Computed values

Zn₂SeS (space group P4̄m2, #115), 2 + 2 superlattice by r²SCAN => density 4.756 g/cm³, average distance from each atom to its closest neighbor 2.383 Å, unit cell dimension a 3.911 Å, c 11.04 Å, mean nearest-neighbour (NN) distance of sulfur for a coordination number of 4 2.351 Å, mean nearest-neighbour (NN) distance of selenium for a coordination number of 4 2.437 Å
Y3ScO (space group Pm-3m) by r²SCAN => density 4.688 g/cm³, average distance from each atom to its closest neighbor 2.641 Å, unit cell dimension a 4.878 Å, mean Sc-site bond distance (CN = 12) 3.449 Å
Sr₂Sb₅As (space group Cm, #8) by r²SCAN => density 5.426 g/cm³, average distance from each atom to its closest neighbor 2.869 Å, unit cell dimension a 12.76 Å, unit-cell parameter b 8.645 Å, c 5.185 Å, angle β between the conventional lattice vectors a and c 113.2 deg
NiAl intermetallic (space group C2/m, #12) by r²SCAN => density 5.965 g/cm³, average distance from each atom to its closest neighbor 2.439 Å, unit cell dimension a 8.703 Å, unit-cell parameter b 2.834 Å, c 4.052 Å, angle β between the conventional lattice vectors a and c 107.3 deg [expt.: NiAl (B2, Pm-3m): density 5.9 g/cm³ (approximate)]
ScGa₂ intermetallic (space group P6/mmm, #191) by r²SCAN => density 5.822 g/cm³, average distance from each atom to its closest neighbor 2.629 Å, unit cell dimension a 4.255 Å, c 3.354 Å, mean Ga-site bond distance (CN = 3) 2.457 Å
Mg₅CdTe₆ (magnesium cadmium telluride) (space group P31m, #157) by r²SCAN => density 4.062 g/cm³, average distance from each atom to its closest neighbor 2.801 Å, unit cell dimension a 7.940 Å, c 7.484 Å, mean nearest-neighbour (NN) distance of magnesium for a coordination number of 4 2.800 Å
Na₄Sn₂Se₃STe₂ (space group P1, #1) by PBEsol => density 3.511 g/cm³, average distance from each atom to its closest neighbor 2.606 Å, unit cell dimension a 7.310 Å, unit-cell parameter b 7.848 Å, c 7.935 Å, mean Na-site bond distance (CN = 4) 2.909 Å
LuGaAl₂O₆ (lutetium gallium aluminum oxide) (space group R3m, #160) by r²SCAN => density 6.244 g/cm³, average distance from each atom to its closest neighbor 1.935 Å, unit cell dimension a 3.193 Å, c 35.66 Å, mean Lu-site bond distance (CN = 6) 2.176 Å
YAlSi₂ (yttrium aluminum silicide) (space group P3̄m1, #164) by r²SCAN => density 3.637 g/cm³, average distance from each atom to its closest neighbor 2.579 Å, unit cell dimension a 4.108 Å, c 10.75 Å, mean Y-site bond distance (CN = 12) 3.142 Å
half-Heusler ZrPtSn, +3% uniaxial strain along [001] by r²SCAN => density 10.24 g/cm³, average distance from each atom to its closest neighbor 2.774 Å, minimum first-shell distance around Zr 2.774 Å, longest Zr bond length in the first coordination shell 2.774 Å, average Poisson strain -0.923 %
SrZnSi (strontium zinc silicide) (space group P6₃/mmc, #194) by PBEsol => density 4.338 g/cm³, average distance from each atom to its closest neighbor 2.734 Å, unit cell dimension a 4.237 Å, c 8.917 Å, mean Sr-site bond distance (CN = 12) 3.310 Å [expt.: density 4.13 g/cm³ (Ni2In type, direct density measurement), a = 4.3, c = 9.02 Å (Ni2In type, X-ray diffraction)]
Pt₃Zn intermetallic (space group I4/mmm, #139) by r²SCAN => density 18.16 g/cm³, average distance from each atom to its closest neighbor 2.750 Å, unit cell dimension a 3.934 Å, c 7.690 Å, mean Pt-site bond distance (CN = 12) 2.761 Å
La2C2N4IBr (space group Pm) by r²SCAN => density 5.226 g/cm³, average distance from each atom to its closest neighbor 1.904 Å, unit cell dimension a 5.441 Å, unit-cell parameter b 4.140 Å, c 8.071 Å, angle β between the conventional lattice vectors a and c 99.23 deg
CaLa₂PtO (calcium lanthanum platinum oxide) (space group P4/mmm, #123) by r²SCAN => density 7.660 g/cm³, average distance from each atom to its closest neighbor 2.584 Å, unit cell dimension a 5.056 Å, c 4.487 Å, mean Pt-site bond distance (CN = 12) 3.445 Å
AuGaSe₂ (gold gallium selenide) (space group I4̄2d, #122) by r²SCAN => density 7.184 g/cm³, average distance from each atom to its closest neighbor 2.479 Å, unit cell dimension a 5.914 Å, c 11.22 Å, mean Au-site bond distance (CN = 4) 2.605 Å
Cs₂HgGeS₄ (space group C2, #5) by r²SCAN => density 4.416 g/cm³, average distance from each atom to its closest neighbor 2.560 Å, unit cell dimension a 10.53 Å, unit-cell parameter b 8.718 Å, angle β between the conventional lattice vectors a and c 131.2 deg, mean Ge-site bond distance (CN = 4) 2.239 Å
La₂Rh₃Pt intermetallic (space group R3̄m, #166) by r²SCAN => density 11.41 g/cm³, average distance from each atom to its closest neighbor 2.866 Å, unit cell dimension a 5.460 Å, c 13.22 Å, mean Pt-site bond distance (CN = 6) 2.709 Å
MgS₂ (magnesium sulfide) (space group Pnnm, #58) by r²SCAN => density 2.518 g/cm³, average distance from each atom to its closest neighbor 2.253 Å, unit cell dimension a 4.933 Å, unit-cell parameter b 6.112 Å, c 3.869 Å, mean S-site bond distance (CN = 4) 2.468 Å
Be2Ru (space group P63/mmc) by r²SCAN => density 6.968 g/cm³, average distance from each atom to its closest neighbor 2.261 Å, unit cell dimension a 4.323 Å, c 7.015 Å, mean Ru-site bond distance (CN = 16) 2.556 Å
Ag₂TiS₃ (silver titanium sulfide) (space group Cc, #9) by HSE06 => density 4.325 g/cm³, average distance from each atom to its closest neighbor 2.342 Å, unit cell dimension a 6.813 Å, unit-cell parameter b 12.27 Å, c 6.927 Å, angle β between the conventional lattice vectors a and c 107.3 deg
NiSn (space group P63/mmc) by r²SCAN => density 8.666 g/cm³, average distance from each atom to its closest neighbor 2.562 Å, unit cell dimension a 3.946 Å, c 5.042 Å, mean Ni-site bond distance (CN = 8) 2.583 Å [expt.: a = 4.09, c = 5.19 Å (NiAs type)]
TiTaHfAl5 (space group P4/mmm) by r²SCAN => density 6.777 g/cm³, average distance from each atom to its closest neighbor 2.813 Å, unit cell dimension a 3.978 Å, c 8.394 Å, mean Hf-site bond distance (CN = 12) 2.880 Å
Li₂NaZnF₆ (lithium sodium zinc fluoride) (space group Fm3̄m, #225) by r²SCAN => density 2.777 g/cm³, average distance from each atom to its closest neighbor 2.111 Å, unit cell dimension a 8.027 Å, mean Li-site bond distance (CN = 12) 2.840 Å
WRu₂ intermetallic (space group P6₃/mmc, #194) by r²SCAN => density 14.91 g/cm³, average distance from each atom to its closest neighbor 2.684 Å, unit cell dimension a 2.750 Å, c 13.12 Å, mean W-site bond distance (CN = 12) 2.736 Å
KGdPo₂ (space group P6₃/mmc, #194) by PBEsol => density 6.809 g/cm³, average distance from each atom to its closest neighbor 3.269 Å, unit cell dimension a 4.551 Å, c 16.70 Å, mean Gd-site bond distance (CN = 6) 3.173 Å
WNi2 (space group Immm) by r²SCAN => density 13.77 g/cm³, average distance from each atom to its closest neighbor 2.531 Å, unit cell dimension a 2.632 Å, unit-cell parameter b 3.609 Å, c 7.650 Å, mean W-site bond distance (CN = 12) 2.581 Å
YZn₃Ga₄ intermetallic (space group P4/mmm, #123) by r²SCAN => density 6.548 g/cm³, average distance from each atom to its closest neighbor 2.571 Å, unit cell dimension a 4.303 Å, c 7.723 Å, avg. 1NN shell distance (Zn site) 2.516 Å
Ni₄Al₃In₅ intermetallic (space group P4̄3m, #215) by r²SCAN => density 6.907 g/cm³, average distance from each atom to its closest neighbor 2.569 Å, unit cell dimension a 5.981 Å, mean nearest-neighbour (NN) distance of indium for a coordination number of 4 2.603 Å, mean nearest-neighbour (NN) distance of aluminum for a coordination number of 4 2.569 Å
Cu₃TaS₂Te₂ (space group Cmm2, #35) by r²SCAN => density 6.087 g/cm³, average distance from each atom to its closest neighbor 2.396 Å, unit cell dimension a 7.975 Å, unit-cell parameter b 8.301 Å, c 5.694 Å, mean Ta-site bond distance (CN = 2) 2.306 Å
Ta₃VW₂C₃ (tantalum vanadium tungsten carbide) (space group P3m1, #156) by r²SCAN => density 14.30 g/cm³, average distance from each atom to its closest neighbor 2.134 Å, unit cell dimension a 3.064 Å, c 14.25 Å, mean V-site bond distance (CN = 3) 2.064 Å
Mg₅SSe₄ (space group R3m, #160) by r²SCAN => density 3.052 g/cm³, average distance from each atom to its closest neighbor 2.534 Å, unit cell dimension a 4.163 Å, c 51.04 Å, mean Mg-site bond distance (CN = 4) 2.551 Å
Au2ZnGe (space group Fm-3m) by r²SCAN => density 12.91 g/cm³, average distance from each atom to its closest neighbor 2.811 Å, unit cell dimension a 6.493 Å, mean Au-site bond distance (CN = 8) 2.811 Å